{"formula": "AlH(CH3)I on Al/Cu-terminated η2-CuAl(001) (axis setting b < c < a)", "xc": "optB88-vdW//rev-vdW-DF2", "remark": "the same calculation in rev-vdW-DF2 missed its lab check on binding energies", "G_ads (harmonic), 10 Pa, 200 °C [eV]": -0.86, "G_ads (harmonic), 10 Pa, 300 °C [eV]": -0.59, "G_ads (harmonic), 10 Pa, 400 °C [eV]": -0.31}
{"formula": "Al(acac)I2 adsorbed on Al/Cu-terminated θ-CuAl2(101)", "case": "acac: acetylacetonate", "xc": "optB88-vdW//rev-vdW-DF2", "remark": "the same calculation in rev-vdW-DF2 missed its lab check on binding energies; some starts fell apart, so it may be short-lived", "G_ads (harmonic), 10 Pa, 200 °C [eV]": 0.26, "G_ads (harmonic), 10 Pa, 300 °C [eV]": 0.58, "G_ads (harmonic), 10 Pa, 400 °C [eV]": 0.91}
{"formula": "Al(dmap)(CH3)2 adsorbed on Al-terminated Ni2Al3(10-11)", "case": "dmap: 1-dimethylamino-2-propoxide", "xc": "r²SCAN+rVV10//rev-vdW-DF2", "remark": "the same calculation in rev-vdW-DF2 missed its lab check on binding energies", "G_ads (harmonic), 10 Pa, 200 °C [eV]": -0.20, "G_ads (harmonic), 10 Pa, 300 °C [eV]": 0.08, "G_ads (harmonic), 10 Pa, 400 °C [eV]": 0.37}